Calculated properties

Task: estimate the r²SCAN+rVV10 result for Li2ZnSiTe4 (I-42m).
Answer: net magnetization 0.0 μ_B/atom

Q: What does DFT-r2SCAN give for CuHg2GaTe4 (I-42m)?
A: The net magnetization is 0.0 μ_B/atom.

Q: What does r²SCAN+D4 give for Te2Se (P3m1)?
A: The net magnetization is 0.0 μ_B/atom.

Task: estimate the r²SCAN+rVV10 result for Zn(SH)Br (P63mc).
Answer: net magnetization 0.0 μ_B/atom

Q: What does r²SCAN+U give for Li2NiMnTi2O8 (C2/m)?
A: The maximum on-site magnetic moment is 2.63 μB, the magnetization is 0.00 T and the lowest energy among non-FM spin configurations, referenced to FM is -22 meV per magnetic atom.

Q: What does DD-r²SCANH with spin-orbit coupling give for petedunnite (CaZnSi2O6) (C2/c)?
A: The theoretical E_g is 8.1 eV.

Task: estimate the r²SCAN+U result for a neutral manganese vacancy in Mn3OF5 (C2/m) (Mn-rich).
Answer: E_form 4.6 eV

Task: estimate the r²SCAN+rVV10 result for Bi2TeBr (R-3m).
Answer: compression modulus 23 GPa

Task: estimate the r²SCAN+rVV10 result for PtGa15Ge4Sb8Te4 (Cm).
Answer: theoretical E_g 0.0 eV

Q: What does r²SCAN+rVV10 give for Ba2Pd2Ge (Fdd2)?
A: The compression modulus is 52 GPa.

Task: estimate the DFT-r2SCAN result for Zn3In2O6(001) surface (P1).
Answer: E_ads (H2O, metal/metalloid ion site) -0.56 eV, E_ads (CO, metal/metalloid ion site) -0.17 eV and relative energy of adsorption ΔE_ad(CO) − ΔE_ad(H2O) at a surface metal or metalloid ion 0.39 eV

Q: What does optB86b-vdW give for Si2Te (Cmcm)?
A: The volume is 26 Å³ per atom.

Q: What does DFT-HSE06 give for InSiTe3 (P-31m)?
A: The theoretical E_g is 0.8 eV.

Q: What does DFT-r2SCAN give for Ba4Pd(102) surface (P2/m)?
A: The vacuum work function is 2.3 eV.

Q: What does DFT-HSE06 give for NaCa7V8O16 (C2/m)?
A: The net magnetization is 0.2 μ_B/atom.

Q: What does G₀W₀@r²SCAN (with r²SCAN's spin-orbit coupling added) give for In3AsP2 (Cc)?
A: The theoretical G0W0+SOC direct band gap is 0.99 eV and the theoretical energy difference between the lowest direct and fundamental quasiparticle gaps (G₀W₀ including spin–orbit coupling) is 0.00 eV.

Q: What does r²SCAN+rVV10 give for Na2ReBr6 (R-3)?
A: The net magnetization is 0.0 μ_B/atom.

Task: estimate the r²SCAN+U result for MgFeGaO4 (P4122).
Answer: shear modulus G 95 GPa and Young's modulus E 245 GPa

Task: estimate the r²SCAN+rVV10 result for a neutral Sn vacancy in RbSnTe3 (P-1) (Sn-rich).
Answer: E_form 1.2 eV

Task: estimate the DFT-r2SCAN result for GdBiS3 (R3c).
Answer: formation enthalpy -1.4 eV atom⁻¹

Q: What does DFT-HSE06 give for strontium peroxide (Immm)?
A: The theoretical E_g is 4.3 eV.

Q: What does DFT-r2SCAN give for HfZr4N6 (C2/m)?
A: The ρ is 7.41 g/cm^3, the signed distance to the hull of all other phases (positive above) is 26 meV per atom, the cohesive energy (E_coh) is 7.11 eV atom⁻¹ and the electronic density of states at the Fermi level N(E_F) is 0.23 per eV per atom.

Task: estimate the r²SCANh result for BaBi2O6 (P-31m).
Answer: formation enthalpy -1.5 eV atom⁻¹

Experimentally, InSe (rhombohedral, R3m) has a density of 5.53 g/cm³.
Q: What does r²SCAN+rVV10 give for indium monoselenide (I4/mcm)?
A: The ρ is 5.88 g/cm^3, the signed distance to the hull of all other phases (positive above) is 98 meV per atom and the cohesive energy (E_coh) is 3.23 eV atom⁻¹.

Q: What does DFT-r2SCAN give for Zn2SiO5(101) surface (Imm2)?
A: The E_surf is 0.7 J m-2.

Task: estimate the DFT-r2SCAN result for YMoC2 (Pnma) (remark: with most of the surface rearranged).
Answer: particle elongation (Gibbs–Wulff construction) 1.03, ECS flatness 1.05, area fraction of the dominant facet family in the Wulff shape 54 %, weighted surface energy γ̄ (Wulff shape) 1.72 J m-2, formation energy at a particle size of 5 nm -0.181 eV atom⁻¹ and equilibrium morphology sphericity 0.93

Task: estimate the r²SCAN+rVV10 result for Na3GdI6 (P21/c).
Answer: shear modulus G 8 GPa and Young's modulus E 21 GPa

Q: What does r²SCAN+rVV10 give for CoAl15Sb12As4 (R3m)?
A: The maximum on-site magnetic moment is 2.00 μB, the magnetization is 0.03 T, the magnitude of the spin polarization at the Fermi level is 92 % and the lowest energy among non-FM spin configurations, referenced to FM is 48 meV per magnetic atom.

Q: What does DFT-r2SCAN give for TaSn2 (Fddd)?
A: The formation enthalpy is 0.0 eV atom⁻¹.

Task: estimate the DFT-r2SCAN result for KPt2Te3(0001) surface (R-3m) (slab: large).
Answer: DFT-r2SCAN OH adsorption energy 1.26 eV, DFT-r2SCAN OOH adsorption energy 4.49 eV and r2SCAN adsorption energy difference (OH minus OOH) -3.223 eV

Task: estimate the r²SCAN+rVV10 result for Ge2Te3 (P-1).
Answer: volume 35 Å³ per atom

Q: What does r²SCAN+rVV10 give for Cs8Cu16PdV7Se32(1-11) surface (P1)?
A: The E_surf is 0.2 J m-2.